First-principles data

Calculations on AlClI_ads → AlI_ads + Cl_ads on aluminum-terminated Al3Ta(110) with r²SCAN+rVV10//rev-vdW-DF2 (remark: this method puts whole depositions too far uphill; the surface itself rearranges) yield a reaction energy (each species adsorbed separately) of 0.62 eV.

With B3LYP-D4/C-PCM with no outer waters, we obtain for [Co(C2H8N2)(H2O)4]2+ (solvent: water) (octahedral, quartet, ligand bound by 2 amine N; ligand, in any protonation state: ethylenediamine) a highest harmonic wavenumber of 3830 cm-1.

Calculations on Gd-doped, O-deficient tetragonal ZrO2 (P42/nmc) with Gd on 6.25% of cation sites and compensating vacancies on 1.56% of O sites (Zr30Gd2O63 SQS supercell, one configuration, matched to the polar phase's (111) plane at +2% biaxial strain, own lowest-energy orientation) with r²SCAN (remark: the same calculation in r2SCAN+rVV10 missed its lab check; the tetragonal cell is distorted, and is tetragonal only on average; functionals disagree widely) yield a mean static permittivity (at fixed strain) of 48.0, a static permittivity normal to the film (at fixed strain, with its fourfold axis at about 55° to the film's normal) of 29.1, a lowest principal static permittivity (at fixed strain) of 21.0, a middle principal static permittivity (at fixed strain) of 34.4 and a highest principal static permittivity (at fixed strain) of 88.8.

Calculations on AlCl3 on Cl- and NH-terminated β-Si3N4(0001) (6.0 and 6.0 per nm², respectively) (not dissociated, surface concentration 0.67E14 cm-2) with RPA+rSE@PBEsol//r²SCAN+rVV10 (remark: not checked against measurements; counts from the monomer, though the vapour can be largely dimers) yield an adsorption energy (negative if bound) of -0.47 eV.

With r²SCAN ΔSCF, we obtain for the nearest metal to an H on metal at an O vacancy holding one H (charge +1) in amorphous In-Ga-Zn oxide (In:Ga:Zn = 10:1:1) (remark: not checked against measurements; a learned potential made the glass; without the cell's charged background, about 0.2 eV higher per unit of positive charge) a core-level In 3d binding-energy shift (relative to its element's mean in the defect-free film, mean over 11 sites where that is In) of 0.32 eV, a core-level In 3d binding-energy shift (relative to its element's mean in the defect-free film, lowest of 11 sites where that is In) of 0.13 eV, a core-level In 3d binding-energy shift (relative to its element's mean in the defect-free film, highest of 11 sites where that is In) of 0.64 eV, a core-level In 3d binding-energy shift (relative to its element's mean in the defect-free film, mean over the 7 sites where it's bonded to 4 O and 1 H) of 0.24 eV and a core-level In 3d binding-energy shift (relative to its element's mean in the defect-free film, mean over the 3 sites where it's bonded to 5 O and 1 H) of 0.39 eV.

With TASK on r²SCAN geometries, we obtain for 4H-SiC (P63mc) with a substitutional Sb concentration of 3.0×10²¹/cm³ (6.25% of C lattice sites) (charge-neutral periodic doping, hexagonal site bonded to 4 silicon atoms, cell fixed to the undoped r2SCAN lattice, dopant site symmetry 3m, no spin-orbit interaction) (remark: not checked against measurements; another form is close in energy, and other methods may prefer it; the valence band edge is ill-defined) a calculated mean energy of the third-lowest minority-spin impurity band in the gap (above the valence band edge) of 2.20 eV, a calculated bottom of the third-lowest minority-spin impurity band in the gap (above the valence band edge) of 1.73 eV, a calculated top of the third-lowest minority-spin impurity band in the gap (above the valence band edge) of 2.69 eV, a filling of the third-lowest minority-spin impurity band in the gap of 19 %, a share on Sb of the third-lowest minority-spin impurity band in the gap of 20 % and a share on Sb's neighbors of the third-lowest minority-spin impurity band in the gap of 28 %.

Calculations on the reaction Ni(acac)* + F* → Ni vacancy + NiF(acac)(g) at a top Ni atom (originally bonded to 5 F) on NiF2(110) (simulation cell with a 1.20 nm² cross-section parallel to the surface) with r²SCAN+rVV10 (remark: not checked against measurements) yield a desorption energy of the etch product of 5.52 eV.

With scalar-relativistic r²SCAN, we obtain for the isolated neutral H–He diatomic system (collision: head-on, energy: CM frame, electronic state: lowest found) (remark: not checked against measurements) a distance of closest approach (at 1 eV) of 1.205 Å, a distance of closest approach (at 3 eV) of 0.829 Å, a distance of closest approach (at 10 eV) of 0.4754 Å, a distance of closest approach (at 30 eV) of 0.2846 Å, a distance of closest approach (at 100 eV) of 0.1503 Å and a distance of closest approach (at 300 eV) of 0.0712 Å.

Calculations on few-layer WS2 (5 layers, AbA CaC AcA CaC AbA stacking order) (bottom-up stacking notation, uppercase anions) with HSE06-D3(BJ) on r²SCAN+rVV10 geometries (remark: not checked against measurements) yield an electrostatic potential step (vacuum above minus below) of 0.0 mV and an out-of-plane 2D polarization (positive upward) of 0.000 pC/m.

Calculations on subsurface O interstitial at the Al-terminated Al3Ti(110) surface (1.4 O nm⁻², minimum-energy subsurface site no deeper than 2.15 Å) with rev-vdW-DF2 (remark: this method missed its lab check on pure metals) yield an absorption energy (O taken from gaseous H2O minus H2, negative if exothermic) of -0.65 eV and an energy relative to O on the surface of 1.33 eV.

With r²SCAN+rVV10, we obtain for OH-terminated MgO(111) (initial bridging hydroxyl density 13.1 nm⁻²) with HF adsorbed at a coverage of 4.4 nm⁻² (simulation cell with a 0.92 nm² cross-section parallel to the surface) (remark: a rebuilt layer, which a real surface needn't reach; from a provisional projection) a mean F-Mg ICOHP (added F bonded to 3 Mg) of -1.22 eV and a mean F-Mg bond order ICOBI (added F bonded to 3 Mg) of 0.10.

With r²SCAN, we obtain for interstitial H in amorphous InGaZnO4 of low density (4.75 g/cm³) (mean over samples) (remark: a learned potential made the glass; not checked against measurements; the RPA puts such levels lower in energy) a transition level below conduction band (+1/-1, between each charge's most stable site, counting only the hydride at -1) of -0.71 eV and a transition level below conduction band (+1/-1, between each charge's most stable site) of -0.44 eV.